DFT results

CNi6Zn2 (No. 225), (111)-oriented surface, t_film = 16.6 Å
functional: vdW-DF2
electronic DOS in a window of about ±0.2 eV centered on the Fermi energy: 0.411 states/eV per atom

PdZn8 (No. 139), (100)-oriented surface, t_film = 8.1 Å
functional: PBEsol
remark: doubtful
electronic DOS in a window of about ±0.2 eV centered on the Fermi energy: 0.384 states/eV per atom

MgSc2Fe (P4/mmm)
functional: HSE06
electronic DOS in a window of about ±0.2 eV centered on the Fermi energy: 0.159 states/eV per atom

Cu2PdSn4 (No. 166), (10-11)-oriented surface, t_film = 7.3 Å
functional: r2SCAN
electronic DOS in a window of about ±0.2 eV centered on the Fermi energy: 0.390 states/eV per atom

AuBa2La (No. 99), (110)-oriented surface, t_film = 13.8 Å
functional: r2SCAN
electronic DOS in a window of about ±0.2 eV centered on the Fermi energy: 1.341 states/eV per atom

CaNi4Sn6 (No. 121), (100)-oriented surface, t_film = 10.1 Å
functional: r2SCAN
electronic DOS in a window of about ±0.2 eV centered on the Fermi energy: 0.562 states/eV per atom

Y2RhSn (P21/m), (010) surface, 7.7 Å film
functional: optB88-vdW
electronic DOS in a window of about ±0.2 eV centered on the Fermi energy: 0.729 states/eV per atom

C2HfNTi2 (No. 107), (110)-oriented surface, t_film = 8.8 Å
functional: HSE06
electronic DOS in a window of about ±0.2 eV centered on the Fermi energy: 0.179 states/eV per atom

Ge2Ni3 (No. 166), (0001)-oriented surface, t_film = 6.1 Å
functional: HSE06
electronic DOS in a window of about ±0.2 eV centered on the Fermi energy: 0.513 states/eV per atom

GeSY (No. 129)
functional: mBEEF
electronic DOS in a window of about ±0.2 eV centered on the Fermi energy: 0.338 states/eV per atom

Al2NbTa2, slab cut parallel to the (100) plane, roughly 14 angstroms thick, using the ordered phase's crystallographic axes, outermost aluminum atoms replaced by zinc
functional: PBEsol
electronic DOS in a window of about ±0.2 eV centered on the Fermi energy: 0.757 states/eV per atom

AuCaGa2Pd (No. 129), (100)-oriented surface, t_film = 4.2 Å
functional: HISS
remark: doubtful
electronic DOS in a window of about ±0.2 eV centered on the Fermi energy: 0.284 states/eV per atom